DFT results

1. two-atom system of uncharged Sc and Re in free space, lowest electronic state found, spin-unrestricted: scalar-relativistic r2SCAN net number of unpaired spins (1.3 Å apart) 0.00, net number of unpaired spins (1.4 Å apart) 0.00, net number of unpaired spins (1.5 Å apart) 0.00, net number of unpaired spins (1.6 Å apart) 2, net number of unpaired spins (1.8 Å apart) 2